DFT results

lead magnesium oxide (Pb$_3$MgO$_4$) (space group P4/mmm); PBEsol; lowest optical phonon at the zone centre (negative if imaginary): -358.8 cm⁻¹
cubic perovskite BaO$_3$Zr, +0.8% biaxial strain in the (110) plane; PBE; lowest optical phonon at the zone centre (negative if imaginary): 75.02 cm⁻¹; mean electronic relative permittivity: 4.872; long-wavelength refractive index (mean over directions): 2.207; vs experiment: unstrained BaO3Zr (Pm-3m): electronic permittivity 4
B1 HfN, +2.4% biaxial strain in the (001) plane; optB88-vdW; lowest optical phonon at the zone centre (negative if imaginary): 428.9 cm⁻¹
C$_3$GeSn$_4$ (space group P$\bar{4}$m2); PET-OMAD-S (machine-learned potential); lowest optical phonon at the zone centre (negative if imaginary): 65.12 cm⁻¹
HfZrO4 (space group Cmmm); SevenNet-l3i5+D3(BJ) (machine-learned potential); lowest optical phonon at the zone centre (negative if imaginary): 109.3 cm⁻¹
Bi$_2$SeTe$_2$ (space group R$\bar{3}$m), -4.5% biaxial strain in the (0001) plane, other dimensions held; LDA; lowest optical phonon at the zone centre (negative if imaginary): 50.09 cm⁻¹
Ge$_7$Si$_3$ (space group R3m); GFN1-xTB (tight binding); lowest optical phonon at the zone centre (negative if imaginary): 40.80 cm⁻¹
thorium oxide (ThO$_2$) (space group Fm$\bar{3}$m), +5.4% shear strain between [001] and [110]; PBEsol; lowest optical phonon at the zone centre (negative if imaginary): 262.9 cm⁻¹